crystal & space group & case & method & result \\
\hline
SiSn & R3m & -0.5% biaxial strain in the (0001) plane & DFT (PBE) & density of states within about 0.2 eV of the Fermi level 0.102 states/eV per atom; mean in-plane stress, positive in tension -0.566 GPa \\
YAl2Ge2 & P-3m1 & - & PBE+D2 & density of states within about 0.2 eV of the Fermi level 0.308 states/eV per atom \\